Simulation summary

compound	space group	theory	electronic density of states near the Fermi level (within about 0.2 eV) [states/eV per atom]
tetragonal V4CrMn	P4/mmm, tetragonal	BLYP	0.845